r2SCAN ΔSCF run on 4H-SiC [P63mc], interstitial Pt, 4H polytype, charge +2, atom: Pt with 3 C at 1.84 to 2.15 Å and 4 Si at 2.19 to 2.55 Å, part of the defect (remark: such values missed their lab check, which had only other elements) finished: ΔEB(Pt 4f) relative to Pt_i (q = 0) = 1.87 eV, initial-state term of ΔEB(Pt 4f) (reference: interstitial Pt, defect charge 0) = 2.06 eV, core-hole screening contribution to the Pt 4f binding-energy shift with respect to the platinum interstitial with charge 0 = -0.19 eV